First-principles data

With transition-state theory on ωB97M-V//r2SCAN+rVV10, we obtain for MoO2Cl2 adsorbed on a full inhibitor layer of 1,3-diisopropylimidazol-2-ylidene (bound by IiPr + H* → C9H17N2*; 0.7 per nm²) on amorphous SiO2 with 4.1 OH/nm² (cell footprint 1.45 nm²) (remark: not checked against measurements; one patch of a glass that a learned potential made; the slab has a lower form; with estimated vibrations) a Arrhenius activation energy of molecular desorption (400 °C) of 1.59 eV, a log10 of the rate constant of molecular desorption in s⁻¹ (250 °C) of 2.0, a log10 of the rate constant of molecular desorption in s⁻¹ (400 °C) of 5.4 and a log10 of the rate constant of molecular desorption in s⁻¹ (550 °C) of 7.6.